At the DFT (r2SCAN) level, La3Mg3AuTl2 (P-62m) shows a principal component of the electric field gradient at the lanthanum site of 7.07 ×10²¹ V/m², a η_Q(La) of 0.69, an abs(C_Q) for La of 35.2 MHz, a highest-frequency La NQR line of 7.17 MHz, a principal component of the electric field gradient at the magnesium site of -0.17 ×10²¹ V/m² and a η_Q(Mg) of 0.15.

According to DFT (r2SCAN), CdPdRh2O6 (Cmmm) has a principal component of the electric field gradient at the cadmium site of -8.08 ×10²¹ V/m², a η_Q(Cd) of 0.30, a principal component of the electric field gradient at the rhodium site of -6.22 ×10²¹ V/m² and a η_Q(Rh) of 0.51.

According to DFT (r2SCAN), BaPd2Zn2 (I4/mmm) has a principal component of the electric field gradient at the barium site of -9.79 ×10²¹ V/m², a η_Q(Ba) of 0.00, an abs(C_Q) for Ba of 55.9 MHz, a highest-frequency Ba NQR line of 27.9 MHz, a principal component of the electric field gradient at the palladium site of 7.64 ×10²¹ V/m² and a η_Q(Pd) of 0.00.

At the DFT (r2SCAN) level, TlBiHgF6 (P-31c) shows a principal component of the electric field gradient at the fluorine site of 5.92 ×10²¹ V/m² and a η_Q(F) of 0.97.

According to DFT (r2SCAN), CrPd6Zn5 (Cmmm) has a principal component of the electric field gradient at the chromium site of 0.82 ×10²¹ V/m², a η_Q(Cr) of 0.14, an abs(C_Q) for Cr of 2.98 MHz and a highest-frequency Cr NQR line of 1.49 MHz.

According to r²SCAN+rVV10, BaSrIrGe (R3m) has a principal component of the electric field gradient at the barium site of -10.0 ×10²¹ V/m², a η_Q(Ba) of 0.00, an abs(C_Q) for Ba of 57.3 MHz, a highest-frequency Ba NQR line of 28.7 MHz, a principal component of the electric field gradient at the strontium site of -1.94 ×10²¹ V/m² and a η_Q(Sr) of 0.00.

At the DFT (r2SCAN) level, Zr3PS3 (I4_132) shows a principal component of the electric field gradient at the zirconium site of -1.44 ×10²¹ V/m², a η_Q(Zr) of 0.39, an abs(C_Q) for Zr of 6.12 MHz, a highest-frequency Zr NQR line of 1.79 MHz, a principal component of the electric field gradient at the phosphorus site of -0.029 ×10²¹ V/m² and a η_Q(P) of 0.00.

According to r²SCAN+rVV10, La4Cu3Sb8 (I-42m) has a principal component of the electric field gradient at the lanthanum site of -1.77 ×10²¹ V/m², a η_Q(La) of 1, an abs(C_Q) for La of 8.80 MHz and a highest-frequency La NQR line of 1.69 MHz.

At the r²SCAN+rVV10 level, SBr3Cl (Pmn2_1) shows a principal component of the electric field gradient at the sulfur site of 18.0 ×10²¹ V/m², a η_Q(S) of 0.88, an abs(C_Q) for S of 30.2 MHz, a highest-frequency S NQR line of 16.9 MHz, a principal component of the electric field gradient at the chlorine site of 39.6 ×10²¹ V/m² and a η_Q(Cl) of 0.06.

At the DFT (r2SCAN) level, C14 WBe2 (P6_3/mmc) shows a principal component of the electric field gradient at the tungsten site of -3.37 ×10²¹ V/m² and a η_Q(W) of 0.00.

According to r²SCAN+rVV10, NaSrAuSe2 (P2/c) has a principal component of the electric field gradient at the sodium site of -0.56 ×10²¹ V/m², a η_Q(Na) of 0.79, an abs(C_Q) for Na of 1.40 MHz, a highest-frequency Na NQR line of 0.770 MHz, a principal component of the electric field gradient at the strontium site of 2.73 ×10²¹ V/m² and a η_Q(Sr) of 0.27.

According to r²SCAN+U, MnVO3-I has a principal component of the electric field gradient at the manganese site of -2.87 ×10²¹ V/m², a η_Q(Mn) of 0.62, an abs(C_Q) for Mn of 22.9 MHz, a highest-frequency Mn NQR line of 6.46 MHz, a principal component of the electric field gradient at the vanadium site of 3.69 ×10²¹ V/m² and a η_Q(V) of 0.72.